Computed values

HCOO adsorbate on Ir(111) precovered with ethylcyclopentadienyl at an areal density of 1.2 nm⁻², surface cell area 1.61 nm²; rev-vdW-DF2 (remark: this method missed its lab check on clean surfaces); formation energy relative to H₂O(g), CH₄(g) and H₂(g): 1.05 eV